DFT results

PBEsol+DMFT predicts that CuNi2AuN [P4/mmm] has a largest lasting moment of a d shell in the paramagnet of 0.152 μB, a largest instantaneous moment of a d shell of 1.041 μB and a mass enhancement of the quasiparticles of 1.537.
PBEsol+DMFT gives Sr2Rh3Al [R-3m] a largest lasting moment of a d shell in the paramagnet of 0.050 μB, a largest instantaneous moment of a d shell of 1.075 μB and a mass enhancement of the quasiparticles of 1.131.
PBEsol+DMFT predicts that manganese ditelluride [#164] has a largest lasting moment of a d shell in the paramagnet of 3.798 μB and a largest instantaneous moment of a d shell of 3.964 μB.
PBEsol+DMFT predicts that B20 cobalt monosilicide has a largest lasting moment of a d shell in the paramagnet of 0.085 μB, a largest instantaneous moment of a d shell of 1.315 μB and a mass enhancement of the quasiparticles of 1.270.
PBEsol+DMFT gives CuPt-type AgPd a largest lasting moment of a d shell in the paramagnet of 0.033 μB, a largest instantaneous moment of a d shell of 0.607 μB and a mass enhancement of the quasiparticles of 1.048.
PBEsol+DMFT gives GaPdZrMg [#216] a largest lasting moment of a d shell in the paramagnet of 0.018 μB, a largest instantaneous moment of a d shell of 0.728 μB and a mass enhancement of the quasiparticles of 1.008.
PBEsol+DMFT predicts that L12 GaFe₃ [#221] (+1.5% shear strain between [001] and [110]) has a largest lasting moment of a d shell in the paramagnet of 1.790 μB and a largest instantaneous moment of a d shell of 2.329 μB.
PBEsol+DMFT predicts that CrRbTe₂ [#160] has a largest lasting moment of a d shell in the paramagnet of 3.460 μB and a largest instantaneous moment of a d shell of 3.647 μB.
PBEsol+DMFT predicts that Zn₅Ni₄Ir [#123] has a largest lasting moment of a d shell in the paramagnet of 0.056 μB, a largest instantaneous moment of a d shell of 0.905 μB and a mass enhancement of the quasiparticles of 1.208.
PBEsol+DMFT predicts that CrNi [#51] has a largest lasting moment of a d shell in the paramagnet of 0.369 μB, a largest instantaneous moment of a d shell of 2.054 μB and a mass enhancement of the quasiparticles of 1.455.
PBEsol+DMFT predicts that Ni₂ZrSi₂ [#139] has a largest lasting moment of a d shell in the paramagnet of 0.055 μB, a largest instantaneous moment of a d shell of 0.966 μB and a mass enhancement of the quasiparticles of 1.142.
PBEsol+DMFT gives InFe₂B₂ [#65] (remark: not the ground state) a largest lasting moment of a d shell in the paramagnet of 0.733 μB, a largest instantaneous moment of a d shell of 1.827 μB and a mass enhancement of the quasiparticles of 2.123.
PBEsol+DMFT gives CrRbTeS [#8] a largest lasting moment of a d shell in the paramagnet of 3.305 μB and a largest instantaneous moment of a d shell of 3.499 μB.
PBEsol+DMFT predicts that AlFeCo₂ [#225] (-3% biaxial strain in the (001) plane) has a largest lasting moment of a d shell in the paramagnet of 2.475 μB and a largest instantaneous moment of a d shell of 2.709 μB.
PBEsol+DMFT gives Mn₂CaNP [#63] a largest lasting moment of a d shell in the paramagnet of 1.081 μB, a largest instantaneous moment of a d shell of 2.232 μB and a mass enhancement of the quasiparticles of 2.365.
PBEsol+DMFT gives NiPtTe₄ [#12] a largest lasting moment of a d shell in the paramagnet of 0.039 μB, a largest instantaneous moment of a d shell of 0.768 μB and a mass enhancement of the quasiparticles of 1.026.